{"compound": "AlBN2", "space_group": "R3m", "system": "-1% uniaxial strain along [0001]", "method": "GGA-PBEsol", "ΔE vs. the undeformed cell [meV per atom]": 1.702, "stress along the uniaxial loading direction (positive for tension) [GPa]": -6.473}
{"compound": "alpha-GeTe", "system": "+0.8% biaxial strain in the (0001) plane", "method": "SCAN", "ΔE vs. the undeformed cell [meV per atom]": 0.991, "direction-averaged in-plane stress σ_ip (positive for tension) [GPa]": 0.800}
{"compound": "GaInN₂", "space_group": "P3m1", "system": "-3% biaxial strain in the (0001) plane, other dimensions held", "method": "GFN1-xTB (tight binding)", "ΔE vs. the undeformed cell [meV per atom]": 17.64, "direction-averaged in-plane stress σ_ip (positive for tension) [GPa]": -6.798}
{"compound": "wurtzite AlN", "space_group": "P6₃mc", "system": "+3% biaxial strain in the (0001) plane", "method": "PET-OMAD-S (machine-learned potential)", "ΔE vs. the undeformed cell [meV per atom]": 23.85, "direction-averaged in-plane stress σ_ip (positive for tension) [GPa]": 11.50}
{"compound": "Ta₂Si", "space_group": "I4/mcm", "system": "+2% biaxial strain in the (110) plane", "method": "PET-OMAD-S (machine-learned potential)", "ΔE vs. the undeformed cell [meV per atom]": 12.55, "direction-averaged in-plane stress σ_ip (positive for tension) [GPa]": 6.117}
{"compound": "zincblende ZnSe", "space_group": "F-43m", "system": "+2% biaxial strain in the (111) plane", "method": "Stillinger-Weber (force field)", "ΔE vs. the undeformed cell [meV per atom]": 6.613, "direction-averaged in-plane stress σ_ip (positive for tension) [GPa]": 2.387}
{"compound": "cubic diamond (C)", "system": "+1.6% uniaxial strain along [001]", "method": "GFN1-xTB (tight binding)", "ΔE vs. the undeformed cell [meV per atom]": 4.254, "stress along the uniaxial loading direction (positive for tension) [GPa]": 15.35}
{"compound": "gamma-TiCu", "space_group": "P4/nmm", "system": "+3% biaxial strain in the (001) plane", "method": "EAM (force field)", "ΔE vs. the undeformed cell [meV per atom]": 5.721, "direction-averaged in-plane stress σ_ip (positive for tension) [GPa]": 1.946}
{"compound": "fcc Ca", "system": "+1.5% shear strain between [001] and [110]", "method": "PET-OMat-S (machine-learned potential)", "ΔE vs. the undeformed cell [meV per atom]": 0.414, "shear stress [GPa]": 0.209}
{"compound": "PtZrGe", "space_group": "F-43m", "system": "-1% biaxial strain in the (111) plane", "method": "GGA-PBE", "ΔE vs. the undeformed cell [meV per atom]": 3.519, "direction-averaged in-plane stress σ_ip (positive for tension) [GPa]": -2.708}
{"compound": "Al", "space_group": "Fm-3m", "system": "-1% biaxial strain in the (110) plane", "method": "RPBE", "remark": "doubtful: the k-mesh, or the interpolation on it, may be too coarse", "ΔE vs. the undeformed cell [meV per atom]": 0.471, "direction-averaged in-plane stress σ_ip (positive for tension) [GPa]": -0.896}
{"compound": "ZnMg₃O₄", "space_group": "I4/mmm", "system": "+3.6% biaxial strain in the (001) plane", "method": "PET-OMAD-S+D3(BJ) (machine-learned potential)", "ΔE vs. the undeformed cell [meV per atom]": 21.79, "direction-averaged in-plane stress σ_ip (positive for tension) [GPa]": 9.521}